S on the O site (S_O) in cubic In2O3 (q = 0) was studied in r²SCAN, where its average Bader charge of 3 In atoms 2.4 Å from the defect center equals 1.85 e, its QTAIM charge of a single In atom 2.5 Å away from the defect centre equals 1.85 e, its average Bader charge of 2 O atoms 2.9 Å from the defect center equals -1.29 e, its average Bader charge of 2 O atoms 3.0 Å from the defect center equals -1.29 e, its QTAIM charge of a single O atom 3.1 Å away from the defect centre equals -1.28 e and its QTAIM charge of a single O atom 3.2 Å away from the defect centre equals -1.28 e.